DFT (r2SCAN) predicts that LaMnNiC2 (I-4m2) has an average Bader volume of La of 19.8 Å³, an average Bader volume of Mn of 9.0 Å³, an average Bader volume of Ni of 9.6 Å³ and an average Bader volume of C of 11.8 Å³.
DFT (r2SCAN) predicts that Ti4InC2 (R-3m) has a 3d-projected electron count per Ti site in the occupied bands of 2.8, an occupied Ti 3d band centre relative to EF of -2.17 eV, a 5s-projected electron count per In site in the occupied bands of 1.2, an occupied In 5s band centre relative to EF of -5.65 eV, a 5p-projected electron count per In site in the occupied bands of 2.4 and an occupied In 5p band centre relative to EF of -3.02 eV.